Task: estimate the r²SCAN + spin-orbit coupling result for La(SeO3)Cl [Pnma].
Answer: valence-band spin splitting Δ_v 0.00 meV, spin-splitting coefficient α_VB 0.00 eV Å, spin-orbit-induced spin splitting in the conduction band 0.00 meV and spin-splitting strength α in the conduction band 0.00 eV Å

Task: estimate the r²SCAN result for EuLuPd2 [P4/mmm].
Answer: interband contribution to ε_2 at 0.5 eV 49, interband contribution to ε_2 at 0.75 eV 40, interband contribution to ε_2 at 1 eV 23, interband contribution to ε_2 at 1.25 eV 23, interband contribution to ε_2 at 1.5 eV 19 and interband contribution to ε_2 at 2 eV 13

Task: estimate the r²SCAN result for Pd4AuGa [Cmmm].
Answer: EFG tensor eigenvalue V_zz for Ga -2.36 ×10²¹ V/m², EFG asymmetry parameter η at the Ga site 0.04, Ga quadrupolar coupling constant C_Q (absolute value) 9.76 MHz and Ga NQR frequency ν_NQR (highest line) 4.88 MHz

Q: What does r²SCAN shifted to the HSE06 gap give for Ba7Ti2Ta4O21 [R-3m]?
A: The RI (long-wavelength limit) is 2.10, the optical permittivity ε_opt is 4.42, the refractive index n (λ = 589 nm) is 2.15, the long-wavelength birefringence is 0.090, the birefringence at a wavelength of 589 nm is 0.099 and the Abbe number (ν_d) is 30.